Ti5NbC2 (Pm); PET-MAD-S 1.6 (machine-learned potential); G_VRH 55.98 GPa; polycrystalline Young's modulus (Hill) 149.1 GPa; maximum zone-centre vibrational frequency of the computational cell 681.9 1/cm; ΔH_mix relative to Nb3C (Pmmn) and Ti3C (Pmmn) 9.309 meV atom⁻¹; Hill-averaged Poisson ratio 0.331; isotropic aggregate VP 6.615 km/s
NbSiSe (P4/nmm); HSE06+D3(BJ); computed energy band gap 0.00 eV
Au2Mg4Ni (R-3m); r2SCAN+rVV10; average volume per atom 17.8 Å³ per atom
HfMgPtZn (F-43m); DFT (PBEsol); compression modulus 134 GPa
CsK2ScP2O8 (P-3m1), Sr substituting for K, 1 in 4; rev-vdW-DF2; largest atomic spin magnetic moment 0.503 Bohr magnetons
C5TaTi4(001) surface (I4/m), t_film = 4.3 Å; PET-OMat-S (machine-learned potential); surface energy σ 1.67 J/m^2
BeS2Se2Zn3(11-20) surface (R3m), t_film = 7.6 Å; DFT (PBEsol); ionisation energy 5.98 eV
YPtSn (P-62m), (10-10) surface, 12.9 Å film; DFT (PBEsol); work function 3.41 eV
AgPd2V(110) surface (P4/mmm), t_film = 5.9 Å; DFT (PBEsol); density of electronic states g(E) within roughly 0.2 eV on either side of the Fermi level 0.936 states/eV per atom
Zn3SSeTe (Imm2); r2SCAN+D3(BJ); hole conductivity effective mass (directional harmonic mean) 0.295 m0
HfN6Sc5 (C2/m); DFT (r2SCAN); cell length a 5.510 angstrom; unit-cell edge length b 9.545 angstrom; lattice parameter c 5.509 angstrom
In2La3Mg3Pd, thin film exposing the (10-10) face, thickness t ≈ 13 Å (ordered-cell indices); MS0; density of electronic states g(E) within roughly 0.2 eV on either side of the Fermi level 1.064 states/eV per atom